{"compound": "Tm₂OS₂", "space_group": "P2₁/c, No. 14", "method": "r2SCAN", "vibrational free energy (50 K) [meV/atom]": 43, "vibrational free energy (100 K) [meV/atom]": 40, "vibrational free energy (200 K) [meV/atom]": 25, "vibrational free energy (298 K) [meV/atom]": 0.0, "vibrational free energy (600 K) [meV/atom]": -117, "vibrational free energy (1000 K) [meV/atom]": -329}